First-principles data

| Formula | Space group | Theory | Result |
|---|---|---|---|
| Cs2Sr(SeO3)2 | R-3m | DFT (r2SCAN) | n(Cs 5p) per atom summed over filled states 6.0; VBM-referenced center of mass of the occupied Cs 5p partial DOS -6.77 eV; n(Se 4p) per atom summed over filled states 2.2; VBM-referenced center of mass of the occupied Se 4p partial DOS -4.52 eV; n(O 2p) per atom summed over filled states 5.0; VBM-referenced center of mass of the occupied O 2p partial DOS -2.16 eV |
| Ti₅C₄O | R-3m, rhombohedral | DFT (r2SCAN) | n(Ti 3d) per atom summed over filled states 2.7; occupied Ti 3d band center relative to the Fermi level -3.69 eV; n(C 2p) per atom summed over filled states 3.4; occupied C 2p band center relative to the Fermi level -3.64 eV; n(O 2p) per atom summed over filled states 5.0; occupied O 2p band center relative to the Fermi level -6.94 eV |
| CrFeAlB2 | Amm2 | DFT (r2SCAN) | n(Cr 3d) per atom summed over filled states 5.3; occupied Cr 3d band center relative to the Fermi level -2.53 eV; n(Fe 3d) per atom summed over filled states 6.9; occupied Fe 3d band center relative to the Fermi level -2.61 eV; n(Al 3p) per atom summed over filled states 2.1; occupied Al 3p band center relative to the Fermi level -4.63 eV |
| BaMg₃(P₂O₇)₂ | P2₁/c, monoclinic | DFT (r2SCAN) | n(Ba 5p) per atom summed over filled states 5.9; VBM-referenced center of mass of the occupied Ba 5p partial DOS -9.88 eV; n(P 3p) per atom summed over filled states 1.1; VBM-referenced center of mass of the occupied P 3p partial DOS -5.11 eV; n(O 2p) per atom summed over filled states 5.1; VBM-referenced center of mass of the occupied O 2p partial DOS -2.71 eV |
| Ba₆Bi₃O | Cmc2₁, orthorhombic | r2SCAN+rVV10 | n(O 2p) per atom summed over filled states 5.3; occupied O 2p band center relative to the Fermi level -4.07 eV |
| ScRhPdSn | F-43m, cubic | DFT (r2SCAN) | n(Sn 5s) per atom summed over filled states 1.3; occupied Sn 5s band center relative to the Fermi level -8.50 eV; n(Sn 5p) per atom summed over filled states 2.9; occupied Sn 5p band center relative to the Fermi level -3.75 eV |
| PdCu14Al | Amm2 | DFT (r2SCAN) | n(Pd 4d) per atom summed over filled states 9.4; occupied Pd 4d band center relative to the Fermi level -3.73 eV; n(Cu 3d) per atom summed over filled states 9.8; occupied Cu 3d band center relative to the Fermi level -3.03 eV; n(Al 3p) per atom summed over filled states 2.7; occupied Al 3p band center relative to the Fermi level -4.26 eV |
| MgIn₆Sn | P4/mmm, tetragonal | DFT (r2SCAN) | n(Sn 5p) per atom summed over filled states 2.2; occupied Sn 5p band center relative to the Fermi level -3.20 eV |